First-principles data

Calculations on TiMnCu₄Ga₂ (space group P4/mmm, no. 123) with DFT-r2SCAN (remark: metallic, and in good metals electrons carry most of the heat) yield a B/G of 3.12, a longitudinal acoustic velocity of 5.02 km/s, a sound velocity vT (shear mode) of 2.38 km/s, an average acoustic velocity of 2.68 km/s, a TD of 338 K and a lower limit of lattice thermal conductivity of 0.98 W m⁻¹ K⁻¹.